Simulation summary

amorphous Zr63Si31Hf6 oxide by r2SCAN with HSE06's shift (remark: a learned potential made the glass) → computed Tauc optical gap 5.40 eV, refractive index (633 nm) 1.942
amorphous Si-Ba-O (cation ratio Si:Ba = 82:18) by r2SCAN with HSE06's shift (remark: a learned potential made the glass) → computed Tauc optical gap 6.37 eV, refractive index (633 nm) 1.539
amorphous hafnium aluminum lanthanum oxide (Hf<sub>0.51</sub>Al<sub>0.34</sub>La<sub>0.15</sub>O<sub>1.755</sub>) by DFT-r2SCAN (remark: a learned potential made the glass) → static dielectric constant ε<sub>0</sub> 16.8
amorphous Si<sub>0.439</sub>C<sub>0.561</sub>:H (34 at.% H, 2.039 g/cm3) by r2SCAN+rVV10 (remark: a learned potential made the glass) → modulus of elasticity 130 GPa, average nearest-neighbor bond length 1.890 Å, ΔE<sub>form</sub> 0.00129 eV atom⁻¹, hydrostatic stress (compression positive) -2.4 GPa
amorphous In-Mg-O (cation ratio In:Mg = 94:6) by r2SCAN+rVV10 (remark: a learned potential made the glass) → dens. 6.671 g/cm3, modulus of elasticity 112 GPa, average cation coordination number 5.55, average nearest-neighbor bond length 2.156 Å, ΔE<sub>form</sub> -1.83 eV atom⁻¹
amorphous Te-Se-Ge (23 at.% Se and 5 at.% Ge, balance Te) by r2SCAN with HSE06's shift (remark: a learned potential made the glass) → refractive index (1550 nm) 4.455
amorphous Ge25As15Te60 by DFT-r2SCAN (remark: a learned potential made the glass) → static dielectric constant ε<sub>0</sub> 22.5
amorphous Al<sub>20.2</sub>Ba<sub>8.8</sub>Mg<sub>8.3</sub>Si<sub>6.6</sub>O<sub>47.1</sub>N<sub>9</sub> by DFT-r2SCAN (remark: a learned potential made the glass) → static dielectric constant ε<sub>0</sub> 9.92